Task: estimate the LDA result for a free-standing 2D crystal of monoclinic ordered GaSe0.75S0.25 [Cm, no. 8] (layer number N = 1).
Answer: hole effective mass (harmonic mean over directions) 2.902 m_e